Calculated properties

InGaAlP3 (P3m1, trigonal), (11-20) face, 4.0 Å film by PBEsol => surface energy 0.7 J/m²
CaMg2Sb2 (P-3m1, trigonal), (10-11) face, 7.1 Å film by PBE+D3 (remark: doubtful: it includes the strain energy of another functional's geometry) => surface energy 0.9 J/m²
zincblende AlP, (110) face, 7.7 Å film by PBE => surface energy 0.9 J/m²
wurtzite InP (P63mc), (11-20) surface, 4.2 Å film by PBE => surface energy 0.4 J/m² [measured: InP (F-43m): surface energy 0.86 J/m² ((110) face, fracture surface energy)]
TaNbSb2 (Imm2, orthorhombic), (010) face, 7.4 Å film by PBE (remark: doubtful: it includes the strain energy of another functional's geometry) => surface energy 1.6 J/m²
fcc Fe (Fm-3m), (001) surface, 14.0 Å film by PBE (remark: not the ground state; doubtful) => surface energy 2.5 J/m² [measured: Fe (γ, Fm-3m): mean surface energy 2.15 J/m² (high temperature, printed temperature unit doubtful)]
SrCd (Pm-3m, cubic), (110) face, 11.2 Å film by PBEsol => surface energy 0.6 J/m²
body-centered cubic Mo, (110) face, 15.7 Å film by PET-OMAD-S (machine-learned potential) => surface energy 3.0 J/m² [measured: Mo (bcc, Im-3m): mean surface energy 2.2 J/m²]
HfTiO4 (P21), (001) surface, 10.1 Å film by SevenNet-l3i5 (machine-learned potential) => surface energy 2.1 J/m²
Al (Fm-3m), (111) surface, 9.3 Å film by PBE => surface energy 0.9 J/m² [measured: Al (Fm-3m): mean surface energy 0.98 J/m²]
MnFe3 (R-3m, rhombohedral), (11-20) face, 6.0 Å film by PBEsol (remark: doubtful) => surface energy 3.6 J/m²
Zn2SSe (P3m1, trigonal), (11-20) face, 3.9 Å film by LDA => surface energy 0.5 J/m²